Computed values

Cu5 F12 Mn1 in C2/m
functional: HSE06 hybrid DFT
highest Mn on-site moment magnitude within atom-centered spheres: 4.14 Bohr magnetons
highest Cu on-site moment magnitude within atom-centered spheres: 0.84 Bohr magnetons

In1 Ni4 Se8 in F-43m
functional: HSE06 hybrid DFT
highest Ni on-site moment magnitude within atom-centered spheres: 1.10 Bohr magnetons
highest Se on-site moment magnitude within atom-centered spheres: 0.22 Bohr magnetons

Cs1 Gd1 Mn1 O3 in Cmcm
functional: HSE06 hybrid DFT
highest Gd on-site moment magnitude within atom-centered spheres: 6.87 Bohr magnetons
highest Mn on-site moment magnitude within atom-centered spheres: 3.84 Bohr magnetons
highest O on-site moment magnitude within atom-centered spheres: 0.13 Bohr magnetons

F8 Ge2 W1 in P-1
functional: HSE06 hybrid DFT
highest W on-site moment magnitude within atom-centered spheres: 0.89 Bohr magnetons

KCuPO4·H2O in P2_1/c
functional: HSE06 hybrid DFT
highest Cu on-site moment magnitude within atom-centered spheres: 0.75 Bohr magnetons

F6 K1 Na2 Ti1 in P1
functional: HSE06 hybrid DFT
highest Ti on-site moment magnitude within atom-centered spheres: 0.72 Bohr magnetons

CaMn(PO4)2 in P-3
functional: HSE06 hybrid DFT
highest Mn on-site moment magnitude within atom-centered spheres: 2.61 Bohr magnetons

Nb9 O25 W1 in P4/n
functional: HSE06 hybrid DFT
highest Nb on-site moment magnitude within atom-centered spheres: 0.17 Bohr magnetons

NaUO(PO4) in C2/c
functional: HSE06 hybrid DFT
highest U on-site moment magnitude within atom-centered spheres: 1.63 Bohr magnetons

Cu2ZnO3 in Pmmn
functional: HSE06 hybrid DFT
highest Cu on-site moment magnitude within atom-centered spheres: 0.70 Bohr magnetons
highest O on-site moment magnitude within atom-centered spheres: 0.12 Bohr magnetons

K1 S2 Yb1 in R-3m
functional: HSE06 hybrid DFT
highest Yb on-site moment magnitude within atom-centered spheres: 0.97 Bohr magnetons

Ce1 O1 S2 Sn1 in P4/nmm
functional: HSE06 hybrid DFT
highest Ce on-site moment magnitude within atom-centered spheres: 0.68 Bohr magnetons